First-principles data

H-decorated Si dangling bond with one back bond each to Ge, O and Si near the interface of the HfO2/SiO2 stack with Si0.75Ge0.25(001) coherently strained to Si, 0.6 Å into the Si0.75Ge0.25 from interface 1, the upper (001) face of Si0.75Ge0.25 against SiO2 by HISS (remark: one site in one model; a lower structure may be missing; the same calculation in HSE06 missed its lab check) -> ΔE(passivation) with H2 molecules as the source or sink of atoms, for εF at midgap in Si0.75Ge0.25 (negative values exothermic) -1.33 eV
O(2×2)/Ru(0001) surface with hcp-site O at 1/4 ML coverage, Cl atom (bonded to Mo; one of 2 alike) of intact adsorbed MoCl5, coverage 0.99 per nm² by r2SCAN ΔSCF on r2SCAN+rVV10 geometries (remark: its lab check passed, but had no case like this; at best metastable, as a reacted form is lower) -> Cl 2p3/2 core-level binding energy relative to EF (calibrated against one experimental peak) 196.97 eV
InGaZnO4 (space group P2/m), Li on Zn's site next to interstitial H, Ga and Zn ordered in rows, charge +1, spin 1/2, about C1 symmetry, nucleus: Ga with 5 O at 1.85 to 2.11 Å, 1.97 Å from the atom with the most spin by HSE06 hybrid DFT (remark: the isotropic part lacks core polarization) -> smallest-magnitude principal value of the ⁶⁹Ga hyperfine tensor -60.4 MHz, intermediate-magnitude principal value of the ⁶⁹Ga hyperfine tensor -62.3 MHz, gallium-69 hyperfine parameter along the principal axis of strongest coupling -64.5 MHz
cubic titanium mononitride (TiN) (space group Fm-3m), 1/2[1-10](110) slip, under 3% compressive strain along the plane's normal, counting the work against that constant stress by RPBE on r2SCAN geometries (remark: not checked against measurements) -> unstable stacking fault energy γ_usf with relaxation only normal to the slip plane 1870 mJ/m²
GeCl(OH)⁺ formation from gas-phase GeCl2(OH) (e⁻ + GeCl2(OH) → GeCl(OH)⁺ + Cl + 2e⁻) by CCSD(T)//ωB97X-D3(BJ) (remark: not checked against measurements) -> thermochemical threshold at 0 K 11.81 eV
amorphous SiO2 with 4.1 OH per nm², C atom (in a molecule with no bond to the surface; bonded to H, O and C) of intact adsorbed butanal, coverage 0.69 per nm² by r2SCAN on r2SCAN+rVV10 geometries (remark: one small patch, and a learned potential made the glass; the surface is metastable, as it has a lower form; at best metastable, as a reacted form is lower; less sure, as electrons probably drifted into a level that the hole pulls down) -> Bader atomic charge q(C) in the core-hole final state, hole charge counted -0.07 e, number of electrons gained by the adsorbate on core-hole formation from Bader analysis, which overestimates the charge transfer 0.11
H3O⁺-assisted hydrolytic B–F bond scission in aqueous [B(OH)3–F]⁻, 3 further explicit waters, etchant at 1 mol/L, dissociative path by ωB97M-V/C-PCM//B3LYP-D4 (remark: this method missed its lab check; the change with temperature is unreliable) -> log10(k_Eyring/s⁻¹) per bond at 80 °C with 1 mol/L etchant 6.1, log10(k_Eyring/s⁻¹) per bond at 160 °C with 1 mol/L etchant 7.3
sapphire (aluminum oxide), C_Al defect, charge 0, spin 1/2, about C3 symmetry by HSE06 hybrid DFT -> total net spin on aluminum atoms 0.04 electrons, total net spin on carbon atoms 0.71 electrons, total net spin on oxygen atoms 0.24 electrons
substitutional Sn on Si sites at the (011) twin boundary of C54-TiSi2, one solute atom per 1.13 nm², with a the shortest axis and c the longest by r2SCAN meta-GGA (remark: not checked against measurements) -> Rice-Wang change in cleavage work per impurity atom (negative when embrittling), impurity at its minimum-energy site on either cleaved surface -1.62 eV, Δ(2γ_int), solute at its most stable site on either fracture surface -0.23 J/m2, E_seg^FS (substitutional in bulk TiSi2 → lowest-energy site on either fracture surface, negative = bound) -1.73 eV
hydrogen-passivated Ge(100)-2×1 surface with one hydrogen atom on each dimer atom, etch step (*Ge)2GeF2 + H2O(g) → (*Ge)GeF2(OH) + *GeH (H2O breaking the Ge-Ge back bond; once the site has reacted with 1 HF), 1.28 nm² cell by RPBE//r2SCAN+rVV10 (remark: r2SCAN+rVV10 missed its lab check on barriers) -> reaction barrier measured from the adsorbed initial state 1.50 eV, energy of the transition state with respect to the infinitely separated reactants 1.54 eV, ΔE‡_rev 0.88 eV, overall activation barrier ΔE‡ (largest uphill difference between any state and a subsequent one) 1.54 eV
cubic cobalt disilicide (CoSi2) (space group Fm-3m), unsupported (111) film with a thickness of 3.07 nm, made, 30 atomic layers, both faces Si-terminated and cut 0.77 Å above the next Co layer, with 8.2 F atoms/nm² adsorbed in an ordered layer on the top face, 300 K, current along [10-1] by RPBE on rescaled r2SCAN geometries (remark: not checked against measurements) -> ballistic conductance per unit width for a Fermi level shift of -0.2 eV 30.7 G₀/nm, ballistic conductance per unit width for a Fermi level shift of -0.1 eV 29.9 G₀/nm, ballistic conductance per unit width for a Fermi level shift of +0.1 eV 25.7 G₀/nm, ballistic conductance per unit width for a Fermi level shift of +0.2 eV 23.3 G₀/nm
gaseous ZrCpF, name: (cyclopentadienyl)fluorozirconium by ωB97M-V without VV10//ωB97X-D3(BJ) -> dipole moment μ 2.63 D